Calculated properties

formula	symmetry	system	measured	method	remark	top optical phonon [cm⁻¹]
MgSc3S	Cmmm	-	-	MACE-MPA-0 (machine-learned potential)	without LO-TO splitting	428
tetragonal Sc$_{5}$IrGa$_{2}$	#139	-	-	MACE-MPA-0 (machine-learned potential)	without LO-TO splitting	232
trigonal NbMoInC	#164	-	-	SevenNet-l3i5 (machine-learned potential)	without LO-TO splitting	543
tetragonal Li$_{2}$AlBSe$_{4}$	#82	-	-	PET-OMAD-S+D3(BJ) (machine-learned potential)	without LO-TO splitting	587
KZn4Bi3	P4/mmm	-	-	PET-OMat-S (machine-learned potential)	without LO-TO splitting	145
Hg2MgSSe2	P-3m1	-	-	PBEsol	without LO-TO splitting	252
rhombohedral Pd$_{3}$In$_{2}$Sn$_{3}$	#166	-	-	LDA	without LO-TO splitting	242
trigonal GeSi$_{4}$C$_{5}$	#156	-	-	PBEsol	without LO-TO splitting	913
tetragonal AgLiWO$_{4}$	#82	-	-	PET-OMat-S (machine-learned potential)	without LO-TO splitting	864
tetragonal S	#139	pressure: 1 GPa	S (orthorhombic (rhombic), Fddd) at ambient pressure: highest zone-centre phonon = 473 cm⁻¹ (polycrystal, 300 K, Raman-active Ag internal mode, Raman scattering)	optPBE-vdW	without LO-TO splitting	702
tetragonal YNb$_{2}$Al$_{4}$	#139	-	-	optB88-vdW	without LO-TO splitting	366
Ti2FePtCo2Al2	P-4m2	-	-	PBEsol	without LO-TO splitting	368
trigonal Hf$_{3}$Se$_{2}$Te$_{4}$	#164	-	-	HSE06+D3(BJ)	without LO-TO splitting	224
trigonal Sr$_{3}$Mg$_{2}$Ag$_{2}$As$_{4}$	#164	-	-	PET-OMat-S+D3(BJ) (machine-learned potential)	without LO-TO splitting	279
cubic LiZrRhSn	#216	-	-	PBEsol	without LO-TO splitting	394
WCu2Al	P4/mmm	-	-	r2SCAN	without LO-TO splitting	312
tetragonal TiAgSi$_{2}$	#129	-	-	PBEsol	without LO-TO splitting	322
rhombohedral HgMgSe$_{2}$	#160	constrained to the HgMgS$_{2}$ lattice	-	vdW-DF	without LO-TO splitting	334
Hf4CuAu3Ge8	I-42m	-	-	PET-OMat-S (machine-learned potential)	without LO-TO splitting	198
tetragonal Nb$_{2}$CoZn	#123	-	-	PBEsol	without LO-TO splitting	220
monoclinic Sr$_{3}$Cd$_{2}$P$_{4}$	#12	-	-	PET-MAD-S 1.6 (machine-learned potential)	without LO-TO splitting	389
tetragonal GdLa$_{2}$O$_{4}$Cl	#123	-	-	SevenNet-l3i5 (machine-learned potential)	without LO-TO splitting	519
hexagonal Mn$_{5}$Co	#189	-	-	MEAM (force field)	without LO-TO splitting	240
Ba2AlAgO4	P4/mmm	-	-	SevenNet-0 (machine-learned potential)	without LO-TO splitting	549